Compound; Symmetry; Functional; Remark; Energy relative to the composition-weighted average of SrCuSi2 and SrCuGe2 in their Cmcm forms [meV per atom]
Cu2Ge3SiSr2; Pm; HSE06; doubtful: it includes the strain energy of another functional's geometry; -1.140
Cu4Ge5Si3Sr4; Cm; HSE12s; doubtful: it includes the strain energy of another functional's geometry; 0.961